Within TASK, YNi$_2$TaO$_6$ (space group R3) is found to have a magnetic moment of 0.00 μB/atom.

Within GW (G0W0@r2SCAN), C$_{22}$H$_{10}$Cl$_4$N$_2$ (space group P$\bar{1}$) is found to have a calculated band gap of 3.38 eV.

Within HSEsol, hexagonal InGaO$_3$ is found to have a calculated band gap of 3.14 eV. When InGaO3 (β-Ga2O3 type, C2/m) is measured, the band gap is 3.3 eV (approximate).

Within r2SCAN+rVV10, Ba$_2$Sr$_4$N$_3$H$_3$ (space group C2/m) (+0.5% (010) biaxial strain) (remark: doubtful) is found to have a hole mass (harmonic mean over directions) of 1.858 m_e.